First-principles data

- GeTe2 (P-3m1): LDA density of states within about 0.4 eV of the Fermi energy 0.591 states/eV per atom